| Compound | Space group | Theory | Average DOS within approximately ±0.4 eV of the Fermi level [states/eV per atom] |
|---|---|---|---|
| ordered Mg₂Sn₀.₅Si₀.₅ | #123 | WC | 0.113 |